Simulation summary

According to DFT (PBEsol), the neutral S self-interstitial in ScPd5S (P4/mmm, No. 123) (28-atom supercell) has a DOS near E_F (about ±0.4 eV) of 0.418 states/eV per atom. According to HSE06 hybrid DFT, the (100) surface of Sr2MgSb2 (Cmc21) (7.1 Å film) has an average nearest-neighbor distance of 2.986 angstrom, a geometric slab thickness excluding atomic radii of 5.232 angstrom and a shortest interatomic distance d_min of 2.786 angstrom. At the HSE12 level, the (110) surface of GeTe2 (I-42d) (8.3 Å film) (remark: doubtful: it includes the strain energy of another functional's geometry) shows an E_surf of 0.5 J/m^2. According to HSEsol+SOC, the (100) surface of LaCoBN (P4/nmm) (12.9 Å film) has a calculated E_gap of 0.0 eV. According to DFT (PBEsol), a neutral Ru monovacancy in RuCo2Al3 (P4/mmm, No. 123) (24-atom supercell) has a DOS near E_F (about ±0.4 eV) of 0.477 states/eV per atom. According to DFT-LDA, La2Zn2Al3 (Cmcm) has a formation energy per atom of -0.4 eV atom⁻¹. At the SevenNet-0 (machine-learned potential) level, a neutral Ge antisite on the Si site in GeSiO4 (P-421m, No. 113) (relative to the pure elements, supercell of 24 atoms) shows a formation enthalpy of 3.1 eV. At the HSE06 hybrid DFT level, CaY2Au2ZnIn3 (Imm2, No. 44) shows a calculated E_gap of 0.0 eV. At the DFT-LDA level, WOI3 (P42/mnm, No. 136) shows a DOS near E_F (about ±0.4 eV) of 0.682 states/eV per atom. According to DFT (PBEsol), a neutral Ge monovacancy (site 2 of 5) in SnGe11 (C222, No. 21) (Sn-rich environment, 24 atoms per supercell) has a formation enthalpy of 2.3 eV. According to r2SCAN meta-GGA, Mg7Ga4 (P-6m2, No. 187) has a DOS near E_F (about ±0.4 eV) of 0.279 states/eV per atom. According to HSE03, Pt substituting for Ni in CaNi4Sn2 (I4/mcm) (1 in 16) has a DOS near E_F (about ±0.4 eV) of 0.419 states/eV per atom. At the r2SCAN+SOC level, the (110) facet of Sc4Te4Se (C2/m, No. 12) (11.3 Å thick layer) shows a calculated E_gap of 0.0 eV. According to r2SCAN meta-GGA, Ca3RhZn3 (P-1) has a DOS near E_F (about ±0.4 eV) of 0.564 states/eV per atom. At the MACE-MPA-0 (machine-learned potential) level, Sc4HfNi5 (P4/mmm) shows a Hill shear modulus of 45.72 GPa, an E_VRH of 120.4 GPa, an elastic tensor component C11 of 182.3 GPa, an elastic tensor component C12 of 75.49 GPa, an elastic tensor component C13 of 73.27 GPa and an elastic tensor component C33 of 175.9 GPa. At the HSE06 hybrid DFT level, CaCu3Si4O12 (Im-3, No. 204) shows a formation energy per atom of -2.1 eV atom⁻¹. According to HSE06 hybrid DFT, a neutral P antisite on the Sb site (site 2 of 5) in In6PSb5 (Cm, No. 8) (36-atom supercell) has a calculated energy separation between the highest filled and lowest empty states of 0.020 eV. At the HSE06 hybrid DFT level, MgHg2STe2 (P1) shows a lattice constant a of 4.476 angstrom, a cell parameter along the b axis of 6.253 angstrom, a cell length c of 7.709 angstrom, a calculated density of 6.318 g/cm³, an average nearest-neighbor distance of 2.612 angstrom and a mean bond length at the Te site for 4-fold coordination of 2.812 angstrom. At the r2SCAN meta-GGA level, the (11-20) facet of SrCoAsO6 (P312, No. 149) (4.9 Å thick layer) shows an E_vac − E_VBM of 7.4 eV. At the r2SCAN meta-GGA level, a neutral Nb monovacancy (site 1 of 4) in Hf2Nb4CN5 (P3m1, No. 156) (relative to the pure elements, supercell of 48 atoms) shows a formation enthalpy of 4.2 eV. At the DFT (PBEsol) level, Si-site Be in ZnSiO3 (Ibam, No. 72) (substitution level 1/8) shows a net spin magnetisation per cell of 2 μ_B and a maximum atom-resolved spin moment of 0.394 μ_B. According to DFT-LDA, Cs2SrSn2S4 (C2/m, No. 12) has a Debye temperature from elastic wave velocities of 183.6 K. At the r2SCAN meta-GGA level, NaCaNi4In4 (P-1) shows a v_t (polycrystal) of 2.006 km s⁻¹ and a Debye temperature from elastic wave velocities of 247.2 K. At the r2SCAN+D3(BJ)+SOC level, the (001) surface of CsAuSe2S (C2/c) (3.5 Å film) shows an E_vac − E_VBM of 4.9 eV.